Compound  System  Theory  Remark  Minimum removal energy over the sites sampled, any ligands coming from the surface [eV]
Si(111) with one H on every top Si atom after H→I exchange of 5.2 per nm²  removal of one surface atom as SiI4(g), 1.15 nm² supercell  RPBE//r²SCAN+rVV10  not checked against measurements; an upper bound  4.57
Cl-substituted a-InGaZnO4 (initially bare, 3.4 O nm⁻² replaced, 2 Cl for each)  removal of one surface atom as GaCl3(g), 1.16 nm² supercell  rev-vdW-DF2//r²SCAN+rVV10  not checked against measurements; a rebuilt layer, which a real surface needn't reach; an upper bound; one patch of a glass that a learned potential made  2.79
initially bare Si0.5Ge0.5(100), with buckled dimers (p(2×2)), after adsorbing 4.9 HF per nm²  removal of one surface atom as GeH(g), 1.23 nm² supercell  RPBE//r²SCAN+rVV10  not checked against measurements; a rebuilt layer, which a real surface needn't reach; an upper bound; one random arrangement of the alloy  3.80
α-cristobalite SiO2(101) precovered with 4.9 F/nm², with a further 4.9 HF/nm² adsorbed  removal of one surface atom as H2O(g), 1.63 nm² supercell  RPBE//r²SCAN+rVV10  not checked against measurements; a rebuilt layer, which a real surface needn't reach; an upper bound  -0.18
hydroxylated α-Al2O3(0001) (15.3 nm⁻² bridging OH) with 2.9 nm⁻² adsorbed HF  removal of one surface atom as H2O(g), 1.37 nm² supercell  HSE06//r²SCAN+rVV10  not checked against measurements; a rebuilt layer, which a real surface needn't reach; an upper bound  0.50
initially bare Cu(100), after adsorbing 11.8 O per nm²  removal of one surface atom as CuO(g), 1.01 nm² cell  RPBE//r²SCAN+rVV10  not checked against measurements; a rebuilt layer, which a real surface needn't reach; an upper bound  4.04
InP (110) surface, bare before adsorption, with 8.2 × 10¹⁴ Cl atoms/cm² adsorbed  removal of one surface atom as InCl3(g), 1.47 nm² supercell  rev-vdW-DF2//r²SCAN+rVV10  not checked against measurements; a rebuilt layer, which a real surface needn't reach; an upper bound  1.95
Br-covered Al(110) at a coverage of 8.9 Br atoms/nm², starting from the clean surface  removal of one surface atom as AlBr2(g), 0.90 nm² supercell  r²SCAN+rVV10  not checked against measurements; a rebuilt layer, which a real surface needn't reach; an upper bound  2.39
initially bare monoclinic ZrO2(-111), after adsorbing 3.0 HF per nm²  removal of one surface atom as ZrF4(g), 1.33 nm² cell  RPBE//r²SCAN+rVV10  not checked against measurements; a rebuilt layer, which a real surface needn't reach; an upper bound  3.43
hydroxylated monoclinic HfO2 (001) surface with 7.6 bridging OH/nm², after uptake of 7.6 HF/nm²  removal of one surface atom as H2O(g), 1.05 nm² supercell  HSE06//r²SCAN+rVV10  not checked against measurements; a rebuilt layer, which a real surface needn't reach; an upper bound  0.62
S-covered Mo(110) at a coverage of 10.7 S atoms/nm², starting from the clean surface  removal of one surface atom as Mo(g), 0.84 nm² supercell  RPBE//r²SCAN+rVV10  not checked against measurements; an upper bound  5.31
initially clean diamond(100)-(2×1) with symmetric dimers after adsorption of 2.0 F atoms per nm²  removal of one surface atom as CF(g), 1.01 nm² supercell  HSE06//r²SCAN+rVV10  not checked against measurements; an upper bound; r2SCAN+rVV10's magnetism here may be an artefact  8.59